With r²SCAN+rVV10, we obtain for TcPb2Br8 (space group C2/m, #12) a lead electric field gradient (Vzz) of -6.55 ×10²¹ V/m², a lead electric field gradient (EFG) asymmetry parameter of 0.66, a technetium electric field gradient (Vzz) of 1.39 ×10²¹ V/m², a technetium electric field gradient (EFG) asymmetry parameter of 0.10, an absolute value of the nuclear quadrupole coupling constant of technetium of 4.32 MHz and a highest ν_NQR(Tc) of 0.719 MHz. Calculations on PaBi2Na2Se6 (space group C2/m, #12) with r²SCAN+rVV10 yield an effective mass of electrons of 1.10 m₀.